Calculated properties

HSE06 predicts that the (Mg_Si–Hᵢ) defect complex in 4H-carborundum (4H polytype, charge +1, spin 1, on the quasi-cubic site of Si, about Cs symmetry, nucleus: C with 3 Si at 1.85 to 1.87 Å and 1 Mg at 2.13 Å, with the most spin, mean of 2 alike) has a smallest-magnitude principal value of the ¹³C hyperfine tensor of -1.49 MHz, an intermediate-magnitude principal value of the ¹³C hyperfine tensor of -2.69 MHz, a ¹³C hyperfine tensor eigenvalue with the largest absolute value of 59.7 MHz and a part of the ¹³C hyperfine constant a_iso due to core-electron spin polarization of -24.3 MHz. HSE06 gives the C_Al defect in w-aluminium nitride (charge +2, spin 1/2, about Cs symmetry, nucleus: C with 3 N at 1.41 Å, part of the defect, 2.76 Å from the atom with the most spin) a smallest-magnitude principal value of the ¹³C hyperfine tensor of 1.76 MHz, an intermediate-magnitude principal value of the ¹³C hyperfine tensor of 1.78 MHz, a ¹³C hyperfine tensor eigenvalue with the largest absolute value of 3.29 MHz and a part of the ¹³C hyperfine constant a_iso due to core-electron spin polarization of 0.67 MHz. HSE06 predicts that the Al_C defect in carbon (C) (Fd3̄m) (charge 0, spin 1/2, about C3v symmetry, nucleus: C with 4 C at 1.52 to 1.56 Å, 4.17 Å from the atom with the most spin, mean of 3 alike) has a smallest-magnitude principal value of the ¹³C hyperfine tensor of -1.02 MHz, an intermediate-magnitude principal value of the ¹³C hyperfine tensor of -1.17 MHz, a ¹³C hyperfine tensor eigenvalue with the largest absolute value of 4.90 MHz and a part of the ¹³C hyperfine constant a_iso due to core-electron spin polarization of -1.98 MHz. HSE06 gives the C_O defect in monoclinic hafnium dioxide (P2₁/c) (charge -1, spin 1/2, on the O site with 4 Hf at a mean 2.20 Å, about C1 symmetry, nucleus: C with 4 Hf at 2.15 to 2.27 Å, part of the defect and with the most spin) (remark: this charge is never the stable one) a smallest-magnitude principal value of the ¹³C hyperfine tensor of -35.1 MHz, an intermediate-magnitude principal value of the ¹³C hyperfine tensor of -36.6 MHz, a ¹³C hyperfine tensor eigenvalue with the largest absolute value of 140 MHz and a part of the ¹³C hyperfine constant a_iso due to core-electron spin polarization of -67.5 MHz.